Compound  Space group  Theory  Remark  Result
Fe4SnSe3S2  P1  r²SCAN+rVV10  -  maximum on-site magnetic moment 3.00 μ_B; volume magnetization μ0M 0.00 T; spin polarization ratio at the Fermi energy (absolute value) 0.00 %
Cu3 P2 V1  #4  r²SCAN+rVV10  the magnetic order is undecided  maximum on-site magnetic moment 0.63 μ_B; volume magnetization μ0M 0.04 T; spin polarization ratio at the Fermi energy (absolute value) 2 %; lowest energy among non-FM spin configurations, referenced to FM -1 meV per magnetic atom
Ta1 Te5 Y2  #2  r²SCAN+rVV10  the magnetic order is undecided  maximum on-site magnetic moment 0.39 μ_B; volume magnetization μ0M 0.01 T; spin polarization ratio at the Fermi energy (absolute value) 10 %
PaFe2  Fd-3m  r²SCAN  -  maximum on-site magnetic moment 2.31 μ_B; volume magnetization μ0M 0.71 T; spin polarization ratio at the Fermi energy (absolute value) 27 %